Computed values

Task: estimate the rev-vdW-DF2//r²SCAN+rVV10 result for 4H-SiC(000-1) with one H per top C atom, after an uptake of 8.1 H nm⁻² (0.98 nm² cell) (remark: a rebuilt layer, which a real surface needn't reach; on the hexagonally stacked one of this polytype's two terraces; r2SCAN+rVV10 missed its lab check on level shifts).
Answer: shift of the vacuum level from the unmodified surface (against the potential deep in the slab) 0.57 eV

Q: What does r²SCAN+rVV10 give for initially bare GaAs(110), after adsorbing 8.9 F per nm² (1.35 nm² cell) (remark: a rebuilt layer, which a real surface needn't reach; this method missed its lab check on level shifts)?
A: The shift of the vacuum level from the unmodified surface (against the potential deep in the slab) is 1.29 eV.

Q: What does r²SCAN+rVV10 give for AlN(10-10), with one OH on each top Al and one H on each top N, after replacing 2.2 OH per nm² by Br (0.93 nm² cell) (remark: the starting surface has a lower form)?
A: The shift of the vacuum level from the unmodified surface (against the potential deep in the slab) is 0.65 eV.

Q: What does r²SCAN+rVV10 give for hydroxylated (-111)-oriented monoclinic ZrO2 with 4.5 bridging OH nm⁻², plus 3.0 adsorbed HCl nm⁻² (1.33 nm² cell) (remark: a rebuilt layer, which a real surface needn't reach)?
A: The shift of the vacuum level from the unmodified surface (against the potential deep in the slab) is 1.02 eV.

Q: What does RPBE//r²SCAN+rVV10 give for a rearranged form of hydroxylated tetragonal SrTiO3(001), SrO-ended, with OH that bridge two Sr and lattice OH, after adsorbing 6.6 HCl per nm² (1.21 nm² cell) (remark: a rebuilt layer, which a real surface needn't reach)?
A: The shift of the vacuum level from the unmodified surface (against the potential deep in the slab) is 2.08 eV.

Q: What does HSE06//r²SCAN+rVV10 give for initially bare diamond(100), with symmetric dimers (2×1), after adsorbing 1.0 HCl per nm² (1.01 nm² cell) (remark: r2SCAN+rVV10 missed its lab check on level shifts; r2SCAN+rVV10's magnetism here may be an artefact)?
A: The shift of the vacuum level from the unmodified surface (against the potential deep in the slab) is -0.09 eV.

Task: estimate the HSE06//r²SCAN+rVV10 result for originally adsorbate-free Si(100) with buckled dimer rows in p(2×2) order, with 1.7 S nm⁻² added by adsorption (1.18 nm² cell) (remark: r2SCAN+rVV10 missed its lab check on level shifts).
Answer: shift of the vacuum level from the unmodified surface (against the potential deep in the slab) 0.14 eV

Q: What does r²SCAN+rVV10 give for hydroxylated α-Al2O3(1-102), with 4.1 terminal OH and 4.1 bridging OH per nm², after replacing 5.8 OH per nm² by F (1.22 nm² cell) (remark: a rebuilt layer, which a real surface needn't reach; the starting surface has a lower form)?
A: The shift of the vacuum level from the unmodified surface (against the potential deep in the slab) is 1.02 eV.